RPBE run on C solutes at the symmetric Σ11 (113)[11̄0] tilt boundary in fcc Cu, 1.18 solute atoms per nm² (remark: the same calculation in r2SCAN missed its lab check) finished: solute segregation energy from its most stable site in bulk Cu to the most favourable segregation site (negative for exothermic segregation) = -0.54 eV